Simulation summary

a-La₂Si₂O₇, reaction Si-O + NH3 → Si-NH2 + H-O of one molecule with one Si-O bond, for one 1.62 Å Si–O bond chosen for a low-energy transition state, attacked Si bonded to 4 O, leaving O bonded to 1 Si and 2 La at 85° and 125° to that bond | r²SCAN+rVV10 (remark: this method missed its lab check on reaction energies; a learned potential made the glass; other bonds change too; the search is unsure in glasses with a metal) | ΔG_rxn (25 °C, each gas at 1 bar) 0.40 eV | ΔG_rxn (400 °C, each gas at 1 bar) 1.03 eV | ΔG_rxn (900 °C, each gas at 1 bar) 1.80 eV
borophosphosilicate glass with three B and two P to 14 Si (modelled as Si28B6P4O75), reaction P-O + HCl → P-Cl + H-O of one molecule with one P-O bond, at one 1.56 Å bond picked as typical, with the attacked P bonded to 4 O, and the leaving O to 1 P and 1 Si at an angle of 147° to the bond | r²SCAN+rVV10 (remark: this method missed its lab check on reaction energies; the glass is a bond-switching model) | ΔG_rxn (25 °C, each gas at 1 bar) 0.98 eV | ΔG_rxn (400 °C, each gas at 1 bar) 1.56 eV | ΔG_rxn (900 °C, each gas at 1 bar) 2.28 eV
amorphous SrTiO3, reaction Sr-O + NH3 → Sr-NH2 + H-O of one molecule with one Sr-O bond, at one 2.5 Å bond picked as typical, with the attacked Sr bonded to 8 O, and the leaving O to 1 Ti and 4 Sr at angles of 87°, 95°, 104° and 105° to the bond | r²SCAN+rVV10 (remark: this method missed its lab check on reaction energies; a learned potential made the glass; other bonds change too; the search is unsure in glasses with a metal; the attacked bond doesn't fully break) | ΔG_rxn (25 °C, each gas at 1 bar) 1.57 eV | ΔG_rxn (400 °C, each gas at 1 bar) 2.20 eV | ΔG_rxn (900 °C, each gas at 1 bar) 2.99 eV